Task: estimate the MVS result for ScPt₇ (space group Fm3̄m, No. 225).
Answer: density of states within about 0.4 eV of the Fermi energy 0.873 states/eV per atom

Task: estimate the PET-OMAD-S (machine-learned potential) result for Ru₄Ir₅ (space group I4/mmm, No. 139).
Answer: elastic stiffness constant C44 281.3 GPa, Poisson's ratio (Voigt–Reuss–Hill average) 0.212, polycrystalline longitudinal sound velocity 6.095 km s⁻¹, vt (polycrystal) 3.684 km s⁻¹ and Debye temperature from elastic constants 506.3 K